Q: What does r2SCAN+D4 give for Pt3S2Cl2 (Immm)?
A: The lowest zone-center optical phonon frequency is 32 1/cm and the highest Γ-point phonon frequency without LO–TO splitting is 501 1/cm.

Q: What does r2SCAN+rVV10 give for CsCl-type ITl?
A: The lowest zone-center optical phonon frequency is 35 1/cm and the highest zone-centre vibrational frequency including the LO shift is 88 1/cm.